Crystal & Functional & Remark & Allen-Feldman thermal conductivity (600 K) [W/(m K)] \\
\hline
a-Si-Na-Li-O (cation ratio Si:Na:Li = 50:35:15) & r2SCAN+rVV10 & a learned potential made the glass; this method failed its lab check; its conductivities tend to be low & 0.906 \\